{"compound": "a Si dangling bond (backed by two O and one Si) near the interface of SiO2 on Si0.75Ge0.25(110) strained to Si", "system": "1.4 Å into the amorphous SiO2 from interface 1", "method": "TASK", "remark": "one site in one model; one charge is only metastable; the same calculation in HSE06 missed its lab check", "thermodynamic charge transition level ε(+1/0) referenced to the Si0.75Ge0.25 valence band maximum [eV]": -0.01, "thermodynamic charge transition level ε(0/-1) referenced to the Si0.75Ge0.25 valence band maximum [eV]": 1.16}
{"compound": "an O vacancy with added H near the interface of HfO2/SiO2 on Si0.75Ge0.25(001) strained to Si", "system": "0.1 Å into the amorphous SiO2 from interface 1, the upper (001) face of Si0.75Ge0.25 against SiO2", "method": "r²SCAN", "remark": "one site in one model; a metastable level in HSE06; the same calculation in HSE06 missed its lab check", "thermodynamic charge transition level ε(+1/0) referenced to the Si0.75Ge0.25 valence band maximum [eV]": 0.41, "thermodynamic charge transition level ε(0/-1) referenced to the Si0.75Ge0.25 valence band maximum [eV]": 0.35}
{"compound": "interstitial H near the Si0.75Ge0.25/Si(001) interface, with the Si0.75Ge0.25 pseudomorphic", "system": "1.3 Å inside the Si0.75Ge0.25 from interface no. 1, bonded to 2 Si for the +1 charge state, to 1 Si for the -1 charge state", "method": "r²SCAN", "remark": "one site in one model; its depth differs with its charge; the same calculation in HSE06 missed its lab check", "thermodynamic charge transition level ε(+1/-1) referenced to the Si0.75Ge0.25 valence band maximum [eV]": 0.30}